Calculated properties

[v2-sregTM] ZnAs2Te (R3m), +0.5% biaxial strain in the (0001) plane (remark: doubtful): conduction-band effective mass = 0.35 mₑ